reaction Ru(dmbd)* → Ru(CH3C(CH2)C(CH2)CH2)* + H* on Ru(10-15), dmbd: 2,3-dimethylbutadiene | harmonic transition-state theory on rev-vdW-DF2 (remark: this method missed its lab check on barriers; the barrier may be too low, as DFT didn't follow the whole path) | log₁₀ of the forward rate constant kf (s⁻¹) at 200 °C 10.0 | log₁₀ of the forward rate constant kf (s⁻¹) at 300 °C 10.5 | log₁₀ of the forward rate constant kf (s⁻¹) at 400 °C 10.9 | log₁₀(k_−1/s⁻¹), reverse step, per site with θ = 1 for each reacting adsorbate, T = 300 °C 4.9
the reaction MoO(C2H5)Cl2* + H* → MoOCl2* + C2H6* on Mo(110) | harmonic transition-state theory on optB88-vdW//rev-vdW-DF2 (remark: the same calculation in rev-vdW-DF2 missed its lab check on barriers; the saddle is only one stage's, and another may be higher; DFT didn't follow the whole path) | log₁₀(k1/s⁻¹), forward step, per site with θ = 1 for each adsorbed reactant, T = 200 °C -1.9 | log₁₀(k1/s⁻¹), forward step, per site with θ = 1 for each adsorbed reactant, T = 300 °C 0.7 | log₁₀(k1/s⁻¹), forward step, per site with θ = 1 for each adsorbed reactant, T = 400 °C 2.5 | log₁₀(k_−1/s⁻¹), reverse step, per site with θ = 1 for each reacting adsorbate, T = 300 °C 2.7